First-principles data

Compound	System	Functional	Remark	Result
freestanding (111)-oriented HfO₂ thin film 2 cation layers thick, cut from the ferroelectric orthorhombic Pca2_1 phase	P along [001], double-sided H₂O adsorption (4 per face) with 1 H⁺ removed at P+ and re-adsorbed at P−, all per 45 Å² cell	r2SCAN+rVV10	not checked against measurements; some molecules are loosely bound and turn easily; sensitive to the arrangement of H; the k-mesh can miss a band edge	electron affinity (from the bulk band edge, polarization's positive face) 1.15 eV; electron affinity (from the bulk band edge, polarization's negative face) 0.13 eV
a free-standing (001) film of 2 cation layers cut from tetragonal (P42/nmc) Hf0.5Zr0.5O2	indexed on a 3.6 × 3.6 × 5.2 Å cell, Hf and Zr in alternate planes, bare, held to its symmetry	r2SCAN+rVV10	not checked against measurements; keeps its phase only while its symmetry is held; the k-mesh can miss a band edge	electron affinity (from the bulk band edge, mean of both faces) 2.67 eV
a free-standing (100) film of 6 cation layers cut from brookite (Pbca) TiO2	indexed on a 9.2 × 5.4 × 5.1 Å cell, with 3 H2O taken up on each face per 28 Å² cell	r2SCAN+rVV10	not checked against measurements; some molecules are loosely bound and turn easily; sensitive to the arrangement of H; the k-mesh can miss a band edge	electron affinity (from the bulk band edge, mean of both faces) 4.13 eV
unsupported (110) nanosheet comprising 5 cationic layers of c-ZrO₂ (Fm-3m)	no adsorbates, symmetry imposed	r2SCAN+rVV10	not checked against measurements; keeps its phase only while its symmetry is held; the k-mesh can miss a band edge	electron affinity (from the bulk band edge, mean of both faces) 1.75 eV
a free-standing (110) film of 10 cation layers cut from zinc blende (F-43m) ZnO	indexed on a 4.5 × 4.5 × 4.5 Å cell, bare	one-shot HSE06 on r2SCAN+rVV10 orbitals and geometries	not checked against measurements; the k-mesh can miss a band edge	electron affinity (from the bulk band edge, mean of both faces) 4.79 eV
substrate-free cubic CeO₂ film (Fm-3m fluorite phase, (111) orientation, 5 cation layers)	each surface carrying 3 added H₂O per 51 Å²	r2SCAN+rVV10	not checked against measurements; sensitive to the arrangement of H; the k-mesh can miss a band edge	electron affinity (from the bulk band edge, face with the higher vacuum level) 4.44 eV; electron affinity (from the bulk band edge, face with the lower vacuum level) 4.02 eV